Simulation summary

When ordered InP0.4As0.6 [R3m] is calculated with DFT (PBEsol), the a is 4.244 Å, the c-axis lattice parameter is 51.98 Å, the crystal density is 5.288 g cm⁻³ and the average nearest-neighbour interatomic distance is 2.585 Å.

When HfZrVTe6 [P3m1] is calculated with PBE+D3(BJ), the net magnetic moment μ is 0.14 μB/atom.

We ran PBE+D3(BJ) on HfSSe [P3m1] (biaxially strained by +2% in the (0001) plane) and found that its out-of-plane strain ε⊥ for the (0001) orientation is -0.846 %.

When ordered InAg2Cl2.5Br0.5 [P3m1] is calculated with PET-OMAD-S (machine-learned potential), the average volume per atom is 29.8 Å^3/atom.

We ran PET-OMat-S (machine-learned potential) on Ge2Si6Ti2VZr [C2] and found that its ΔHf is -0.46 eV atom⁻¹.

When Br2HgP2Y2 [R3m] is calculated with DFT (r2SCAN), the ΔHf is -1.30 eV atom⁻¹.

We ran DFT (PBE) on AgMgN [P6_3/mmc] (remark: doubtful) and found that its DOS within ~0.2 eV of EF is 0.169 states/eV per atom.

We ran revTPSS on NbWMoSi6 [Fmm2] (remark: doubtful: it includes the strain energy of another functional's geometry) and found that its ΔHf is -0.59 eV atom⁻¹.